First-principles data

## SiGe5N8 [Cc]
DFT (r2SCAN) results
remark: doubtful: two programs disagree under PBEsol
formation energy: -0.35 eV/atom

## InCuTi [No. 194]
hybrid DFT (HSE06) results
formation energy: -0.12 eV/atom

## BiSbS2F2 [No. 31]
SevenNet-l3i5+D3(BJ) (machine-learned potential) results
formation energy: -1.30 eV/atom

## InGa4Sb5 [Imm2]
DFT (PBEsol) results
formation energy: -0.10 eV/atom